First-principles data

We ran r2SCAN+rVV10 on the etch step *IrF3 + *F → IrF4(g) (the Ir is an adatom, and takes F from the terrace) on Ir(111) with 1.0 F per nm² on its terrace (1.02 nm² cell) (remark: the open-shell product is less sure) and found that its ZPE correction to ΔE_r to the separated products is 0.00 eV. When the gas-phase dissociative ionization e⁻ + GaH2(SMe) → GaH2 + SMe⁺ + 2 e⁻ is calculated with CCSD(T)//ωB97X-D3(BJ) (remark: not checked against measurements), the 0 K thermochemical limit for the reaction is 12.80 eV. When a vacancy on the hafnium sublattice (V_Hf) in ordered Hf0.5Zr0.5O2 [Pc, No. 7] (polar orthorhombic phase, Hf and Zr in alternate (001) planes, charge -2, atom: Hf with 6 O at 2.01 to 2.22 Å, 3.9 Å from the defect) is calculated with r2SCAN meta-GGA, the ground-state q_Bader(Hf) is 2.61 e and the Bader charge difference Δq of Hf (defective minus pristine crystal) is -0.05 e. When Mo(OH)* + H* → Mo* + H2O* on Mo(110) is calculated with RPBE//rev-vdW-DF2 (remark: this method puts whole depositions too far uphill), the reaction energy for separately adsorbed reactants and products is 0.92 eV. When AbA-BcB-AbA-BcB-stacked 4-layer WS2 (sites lettered from the bottom, anions in capitals, in an applied vertical field D/ε0, positive upward, atoms held fixed, steps are vacuum above minus below, without the applied field's own drop) is calculated with DFT-LDA (remark: not checked against measurements), the potential step at an applied field of -2 V/nm is -4225.0 mV, the potential step at an applied field of -1 V/nm is -2152.8 mV, the potential step at an applied field of -0.4 V/nm is -909.4 mV, the potential step at an applied field of 0 V/nm is -80.5 mV, the potential step at an applied field of 0.4 V/nm is 748.4 mV and the potential step at an applied field of 1 V/nm is 1991.7 mV. When the reaction Ru(C6H6)(chd)* → Ru(C6H6)* + chd* on Ru/Si-terminated CsCl-type RuSi(110) (chd: 1,3-cyclohexadiene) is calculated with optB88-vdW//rev-vdW-DF2 (remark: this method puts whole depositions too far uphill), the reaction energy for separately adsorbed reactants and products is -1.95 eV. We ran PBE0-D3(BJ)//ωB97X-D3(BJ) on gaseous Mg(EtCp)2 (name: bis(ethylcyclopentadienyl)magnesium) (remark: not checked against measurements; the ion is at best metastable) and found that its electron affinity E(optimized neutral) − E(optimized anion) is -0.25 eV and its vertical detachment energy of the anion is 0.97 eV. We ran optB88-vdW//rev-vdW-DF2 on CH3N(CH2)CHCN(CH3)CH3_ads on cobalt (0001) (remark: the same calculation in rev-vdW-DF2 missed its lab check) and found that its formation energy referenced to gas-phase CH4, NH3 and H2 is 5.55 eV. When the ligand-exchange equilibrium [Ce(HO2)(H2O)7]³⁺ + HO2⁻ ⇄ [Ce(HO2)2(H2O)5]²⁺ + 2 H2O in aqueous medium (ligand, in any protonation state: peroxide) is calculated with r2SCAN-D4/SMD//B3LYP-D4 with no outer waters (remark: the same calculation in ωB97M-V/SMD missed its lab check; the method's mean absolute error on like measurements is 8.8 log units), the log K for binding at 25 °C is 23.9. When an O atom (bonded to 3 Ga at 1.82 to 1.92 Å) in amorphous ternary oxide containing indium and gallium in a mole ratio of 1 to 5 (defect-free, quenched sample 1) is calculated with LAK on r2SCAN geometries (remark: such values missed their lab check; a learned potential made the glass), the oxygen-17 quadrupolar coupling C_Q is 5.15 MHz. When Ag (single atom) / free-standing pristine 1L 1H-MoSe2 (where it lands) is calculated with r2SCAN+rVV10 (remark: this method missed its lab check), the perpendicular distance from the mid-plane of the sheet is 3.73 Å. We ran RPBE on intergranular diffusion of Se along the Σ5 (310)[001] symmetrical tilt boundary in fcc Ag (remark: the same calculation in r2SCAN missed its lab check; may depend on the cell's width) and found that its E_m(Se_i) along [001], interstitial or interstitialcy is 0.28 eV. When a Zn atom (bonded to 4 O at 1.88 to 2.04 Å) in amorphous In-Ga-Zn oxide (In:Ga:Zn = 5:1:6) (defect-free, quenched sample 1) is calculated with r2SCAN meta-GGA (remark: such values missed their lab check; a learned potential made the glass; the sign means little, as η is near 1), the ⁶⁷Zn quadrupolar coupling constant C_Q is -19.8 MHz and the η_Q is 0.92. We ran rev-vdW-DF2 on SiBr2N(CH3)2 adsorbed on Si-terminated HfSi(210) (axes b < c < a) (remark: this method missed its lab check; a bond is so stretched that an adsorbate may be little more than its pieces; some starts fell apart, so it may be short-lived) and found that its E_form relative to CH4, NH3, SiH4, HBr and H2 gases is -2.00 eV. We ran DLPNO-CCSD(T)/CBS//B3LYP-D4 plus ωB97M-V/SMD solvation on the process HF + Ge(SiH3)2(OSiH3)2 → GeF(SiH3)(OSiH3)2 + SiH4 in the aqueous phase (undissociated molecules at 1 mol/L in pure water, no explicit solvent) (remark: checked against only a few measurements; the continuum hydrates HF too weakly) and found that its free energy of reaction ΔG_r (T = 25 °C) is -59.7 kJ mol⁻¹. We ran harmonic transition-state theory on rev-vdW-DF2 on the reaction Al(CH3)2I* → Al(CH3)I* + CH3* on Al-terminated Al3Ta(110) (remark: this method missed its lab check on barriers; no saddle was found on the path) and found that its log10 of the forward rate constant in s⁻¹ at 200 °C is 12.0, its log10 of the forward rate constant in s⁻¹ at 300 °C is 12.5, its log10 of the forward rate constant in s⁻¹ at 400 °C is 12.9, its log10 of the reverse rate constant in s⁻¹ at 300 °C, per site at unit coverages is 13.1 and its reactive sticking coefficient at 300 °C (log10) is 0.0.